Calculated properties

crystal, space group, functional, lattice constant a [Å], lattice constant b [Å], lattice constant c [Å]
Ag2BiSbSe4, Imma, r²SCAN, 8.200, 8.252, 11.55